DFT results

When CdO (Fm-3m) is measured, the mean surface energy is 0.5 J/m² (rough surface enthalpy from heat of dissolution of powder, heat of solution calorimetry). Calculations on the CdO (100) surface [I4/mcm, no. 140] (7.6 Å film) with MACE-MPA-0 (machine-learned potential) yield a surface energy γ of 0.48 J m-2.